Calculated properties

According to r2SCAN, the (1-10) facet of Ni7PdSi8 in P-1, no. 2 (non-spin-polarized) has a workfunction of 4.5 eV.